Q: What does PBEsol, harmonic give for cubic PtRa$_{2}$ (Fm$\bar{3}$m, no. 225)?
A: The lowest optical phonon at Γ (negative if imaginary) by PBEsol is 67 cm⁻¹, the highest phonon at Γ without the LO shift by PBEsol is 76 cm⁻¹, the lowest phonon among the waves that double the cell (negative if imaginary) by PBEsol is 14 cm⁻¹, the most imaginary phonon (negative, or 0 if there is none) by PBEsol is 0 cm⁻¹, the top of the phonon spectrum by PBEsol is 92 cm⁻¹ and the mean phonon frequency by PBEsol is 57 cm⁻¹.

Task: estimate the PBEsol, harmonic result for ScOF (Fddd).
Answer: lowest optical phonon at Γ (negative if imaginary) by PBEsol -58 cm⁻¹, highest phonon at Γ without the LO shift by PBEsol 635 cm⁻¹, lowest phonon among the waves that double the cell (negative if imaginary) by PBEsol 43 cm⁻¹, most imaginary phonon (negative, or 0 if there is none) by PBEsol -58 cm⁻¹ and top of the phonon spectrum by PBEsol 698 cm⁻¹

Task: estimate the PBEsol, harmonic result for cubic Nb$_{3}$LiO$_{3}$ (Pm$\bar{3}$m, no. 221).
Answer: lowest optical phonon at Γ (negative if imaginary) by PBEsol 98 cm⁻¹, highest phonon at Γ without the LO shift by PBEsol 477 cm⁻¹, lowest phonon among the waves that double the cell (negative if imaginary) by PBEsol -165 cm⁻¹, most imaginary phonon (negative, or 0 if there is none) by PBEsol -165 cm⁻¹ and top of the phonon spectrum by PBEsol 567 cm⁻¹